DFT results

Calculations on LiCoAlF6 (space group P42nm) (double counting: following, kelvin: 600) with PBEsol+DMFT at 600 K, paramagnetic yield a largest screened local moment along one axis from paramagnetic DMFT of 2.9 μ_B and a maximum instantaneous local moment along a single axis (DMFT) of 2.96 μ_B.
With PBEsol+DMFT at 600 K with a fixed double counting, paramagnetic, we obtain for α-CoI2 (space group P-3m1) (double counting: fixed, kelvin: 600) a largest screened local moment along one axis from paramagnetic DMFT of 2.3 μ_B and a maximum instantaneous local moment along a single axis (DMFT) of 2.41 μ_B.
With PBEsol+DMFT at 600 K, paramagnetic, we obtain for galaxite (MnAl2O4) (double counting: following, kelvin: 600) a largest screened local moment along one axis from paramagnetic DMFT of 4.8 μ_B and a maximum instantaneous local moment along a single axis (DMFT) of 4.84 μ_B.
Calculations on dolomite-type LuCr(BO3)2 (double counting: following, kelvin: 600) with PBEsol+DMFT at 600 K, paramagnetic yield a largest screened local moment along one axis from paramagnetic DMFT of 3.0 μ_B and a maximum instantaneous local moment along a single axis (DMFT) of 3.10 μ_B.